Calculated properties

Compound; System; Theory; Remark; Result
adsorbate-free Si(100) with buckled Si-Si dimers in a p(2×2) arrangement; "surface Si atom (bonded to 3 Si, and to Cl of the adsorbate; 0.3 Å below the adsorbate-free surface's top heavy atom; one of 2 alike) beside reacted WOCl4 (split into Cl2OW (on Si) and 2 × Cl (on Si)), coverage 0.85 per nm²"; r2SCAN on r2SCAN+rVV10 geometries; other products may be lower; "ground-state Bader charge of Si 0.69 e; atoms-in-molecules (AIM) charge on Si with the core vacancy present and its charge counted -0.51 e; peak-to-peak variation of the initial-state silicon 2p3/2 shift among like atoms 0.23 eV"
a-SiO₂ between two Ru(0001) contacts (1.1 extra O/nm²); "Si atom (bonded to 4 O at 1.62 to 1.67 Å; 5.0 Å into the amorphous SiO2 from the electrode's outer plane) in a stack"; DFT (r2SCAN); one small model of the interface; "ground-state Bader charge of Si 3.32 e; occupancy gain of the atom carrying the core hole (states within about ±1 eV of E_F) 0.05"
(101) surface of α-cristobalite SiO₂ bearing 2.4 trimethylsiloxy and 2.4 OH groups per square nanometer; "surface Si atom (bonded to O and 2 C, and to O of the adsorbate; 1.5 Å below the adsorbate-free surface's top heavy atom) beside reacted atomic O (turned into CH3O (with CH3 from the slab, on Si)), coverage 0.61 per nm²"; r2SCAN on r2SCAN+rVV10 geometries; "one of several forms of this termination; other products may be lower"; "ground-state Bader charge of Si 3.01 e; atoms-in-molecules (AIM) charge on Si with the core vacancy present and its charge counted 2.61 e"
clean CoSi₂(111) surface with Si–Co–Si trilayer termination; "Si atom (in F3Si; bonded to 3 F, and to Co of the surface) of reacted SiF4 (split into F3Si (on Co) and F (on Si)), coverage 0.91 per nm²"; r2SCAN on r2SCAN+rVV10 geometries; other products may be lower; "ground-state Bader charge of Si 2.48 e; atoms-in-molecules (AIM) charge on Si with the core vacancy present and its charge counted 2.28 e; screening electrons gained by the adsorbate with the core hole (Bader count, which overstates charge transfer) 0.94"